Simulation summary

ωB97M-V//r2SCAN+rVV10 run on atomic O adsorbed on fluorinated bixbyite Y2O3(111), with 9.3 F per nm², adsorbate surface density 0.52 × 10¹⁸ m⁻² (remark: not checked against measurements; one of several forms of this termination) finished: electronic adsorption energy ΔE_ads, exothermic negative = -2.36 eV, adsorption energy E_ads, with ½ E(O2) as the adsorbate reference = 0.31 eV
vdW-DF2 run on trisilylamine adsorbed on Ru(0001), with a full layer of H in fcc hollows, molecularly adsorbed at 0.99 per nm² (remark: not checked against measurements) finished: electronic adsorption energy ΔE_ads, exothermic negative = -0.47 eV
r2SCAN ΔSCF run on amorphous oxide of In and Ga in the atomic ratio 1:5, O atom (neighbours Ga at 1.83 Å (which has 4 O), Ga at 1.85 Å (4 O), Ga at 1.98 Å (5 O)), sample 1, generated by quenching, no defect introduced (remark: not checked against measurements; a learned potential made the glass) finished: core-electron binding energy shift ΔCEBE of O 1s from the O mean in the defect-free film = 0.76 eV
rev-vdW-DF2 run on elementary step TiF2(ads) + H(ads) → TiF(ads) + HF(ads) on the Al-terminated (110) surface of Al3Ti (remark: this method puts whole depositions too far uphill) finished: reaction energy relative to isolated adsorbed species, without coadsorbate interactions = 2.09 eV
HSE06 run on Si(110) with a SiO2 interlayer beneath HfO2, Si dangling bond (backed by three Si, a centre of the Pb family) near the interface, 0.9 Å above the lower Si(110)/SiO2 interface, in the Si, interface 4 (remark: one site in one model; this method failed its lab check) finished: vertical transition level relative to the Si valence band maximum, q = 0 → -1 = 1.35 eV, reorganisation energy released in charge state -1 after vertical charge transition from 0 = 0.32 eV, vertical transition level relative to the Si valence band maximum, q = -1 → 0 = 0.57 eV, reorganisation energy released in charge state 0 after vertical charge transition from -1 = 0.46 eV, total mass-weighted displacement, 0/-1 = 3.3 amu^½ Å
r2SCAN+rVV10 run on α-germanium telluride, substitutional bismuth impurity at the germanium site finished: Bader charge of the Bi atom in charge state +1 = 0.69 e
dielectric-dependent range-separated hybrid r2SCAN run on Zr on W's site beside O on Se's site in free-standing monolayer 2H-WSe2 finished: preferred charge state when the Fermi level lies at the middle of the band gap = -1 e, stable charge state, max. = 1 e, minimum stable charge state = -2 e
PBEsol ΔSCF on r2SCAN+rVV10 geometries run on gaseous bis(tert-butylamino)silane (SiH2(NHtBu)2), C atom (bonded to 3 H and C; one of 6 alike), gas phase, single molecule finished: C 1s ionization potential (IP, relative to vacuum, aligned to one experimental line) = 290.17 eV, E_B(C 1s) − E_B(C 1s of C bonded to 4 H in gas-phase CH4) = -0.67 eV
DD-PBE0 on HSE06 geometries run on diamond cubic silicon, chromium interstitial, charge +1, spin 5/2, about Td symmetry, nucleus: Si with 4 Si at 2.36 Å, 6.09 Å from the atom with the most spin, mean of 24 alike (remark: the isotropic part lacks core polarization) finished: isotropic part of the ²⁹Si hyperfine tensor = -0.69 MHz, anisotropic ²⁹Si hyperfine constant b (A∥ = a + 2b) = -0.14 MHz
optB88-vdW//r2SCAN+rVV10 run on amorphous Ta2O5 with 4.7 OH/nm², reaction Ru(C6H6)(chd) → Ru(C6H6)* + chd (Ru(C6H6)(chd) = (benzene)(1,3-cyclohexadiene)ruthenium), lateral cell area: 1.27 nm² (remark: r2SCAN+rVV10 missed its lab check on barriers; a lower path may exist; one patch of a glass that a learned potential made; the saddle may be that of another motion; the slab has a lower form) finished: energy barrier with respect to the adsorbed state = 2.23 eV, ΔE_TS (vs. separated reactants) = 0.84 eV
transition-state theory on optB88-vdW//r2SCAN+rVV10 run on amorphous Al2O3 with 7.2 OH per nm², acetone adsorbed, 1.11 nm² cell (remark: not checked against measurements; includes a surface proton's move; one patch of a glass that a learned potential made; the slab has a lower form) finished: Arrhenius activation energy for molecular desorption (250 °C) = 1.03 eV, common logarithm of k_des in s⁻¹ for the molecularly adsorbed species leaving intact at 150 °C = 5.7, common logarithm of k_des in s⁻¹ for the molecularly adsorbed species leaving intact at 250 °C = 8.0, common logarithm of k_des in s⁻¹ for the molecularly adsorbed species leaving intact at 350 °C = 9.6, common logarithm of k_des in s⁻¹ for the molecularly adsorbed species leaving intact at 450 °C = 10.7
r2SCAN+rVV10 run on regular Si-O bond near the interface of orthorhombic Hf0.5Zr0.5O2(100) on amorphous SiO2, 0.6 Å into the amorphous SiO2 from interface 1, total charge 0, reaction: among the atoms of Si-O + HF, a step that breaks Hf-O, Hf-O, Si-O, Si-F and O-H and forms Hf-O, Hf-O, Si-F, Si-O and O-H (remark: one path at one site in one model; may include a change elsewhere in the stack; not checked against measurements) finished: IS energy referenced to the separated reactants, neutral site and gas-phase HF = -1.21 eV, final-state energy relative to the isolated neutral site and gas-phase HF = 0.76 eV
PBEsol on rescaled r2SCAN geometries run on AuAl2 (purple plague) (space group Fm-3m), nitrogen interstitial, additional low-energy N_i geometry, neighbours Al ×3 and Au ×1, nearest pristine-lattice Al site at 1.51 Å (remark: not checked against measurements) finished: E − E_ref (no ZPE, ref. = most stable site in r2SCAN, with N adjacent to 4 Al + 1 Au) = 0.06 eV
r2SCAN+rVV10 run on the 180° domain wall on (010) in polar orthorhombic (Pca21) Hf0.944Ce0.056O2, with the tetragonal pattern kept and the polar layers in register, one random arrangement of 216 sites finished: d_mean(Hf) inside a domain = 2.146 Å, d_mean(Ce) inside a domain = 2.276 Å, average length of the bonds formed by Hf at the domain boundary = 2.158 Å
r2SCAN+rVV10 run on Si4O5N2 with an amorphous structure, one Xe atom (remark: not checked against measurements; a learned potential made the glass) finished: median percolation barrier for permeation through 5 glass cells, each measured from the free gas = 4.58 eV, ZPVE-corrected permeation energy barrier (top of the easiest percolation path through the glass, free gas taken as zero, median over 5 cells) = 4.60 eV, median diffusion activation energy E_D (5 cells, maximum along the most favourable pathway through the glass, measured from the most stable site) = 4.73 eV, diffusion barrier height ΔE‡ + ΔZPE (highest point of the easiest path through the glass minus the lowest site, median of 5 cells) = 4.74 eV
ωB97M-V//ωB97X-D3(BJ) run on gas-phase dissociation GeCl4(PMe3) → GeCl3(PMe3) + Cl (remark: not checked against measurements) finished: bond dissociation energy at 0 K = 3.22 eV